Computed values

moschelite (HgI) [I4/mmm], +1.5% uniaxial strain along [100] by rev-vdW-DF2 -> calculated smallest direct gap 1.681 eV
AgMg2InSe4 [Cm] by WC -> calculated smallest direct gap 0.215 eV
β-BaCu2S2 by PBE0 -> calculated smallest direct gap 2.145 eV; vs experimental value: BaCu2S2 (α, Pnma): band gap 2.3 eV
Sn3Si2GeO12 [P2], at p = 2.5 GPa by HSE06@PBE -> calculated smallest direct gap 3.702 eV
GaAlN2 [P4/mmm], -3% uniaxial strain along [001], other dimensions held by HSE06@PBE -> calculated smallest direct gap 3.248 eV
In3P2As [I-4m2] by GW (G₀W₀@PBE) -> calculated smallest direct gap 0.950 eV
corundum-type gallium oxide, at p = 3 GPa by GGA-PBEsol -> calculated smallest direct gap 2.744 eV; vs experimental value: Ga2O3 (corundum, R-3c) at ambient pressure: smallest direct gap 5.32 eV
Sc5In2N7 [C2/m], -1.5% isotropic strain within the (001) plane by r²SCAN -> calculated smallest direct gap 1.226 eV